Computed values

Task: estimate the PBE result for Y2Ga3Al3N8 in Pm, monoclinic (remark: doubtful: it includes the strain energy of another functional's geometry).
Answer: E_form -0.97 eV per atom

Task: estimate the PBE result for a neutral Hf monovacancy (V_Hf) in anatase HfO2 (supercell size: 30 atoms, chemical potential limit: Hf-rich) (remark: doubtful: it includes the strain energy of another functional's geometry).
Answer: formation enthalpy 17.72 eV

Task: estimate the PBEsol result for the (001) facet of rutile GeO2 (film 7.3 angstroms in thickness).
Answer: valence band maximum below the vacuum level 6.90 eV

Q: What does MACE-MPA-0 (machine-learned potential) give for the (010) facet of Sc5InN6 in Cmmm, orthorhombic (film 6.8 angstroms in thickness)?
A: The surface formation energy is 1.38 J m-2.